Computed values

Cd3STe2 [P1], point defect P_Te (site 1 of 4), 1/8 substitution by HSE06 hybrid DFT (remark: doubtful: it includes the strain energy of another functional's geometry) => ΔE_sub 2.01 eV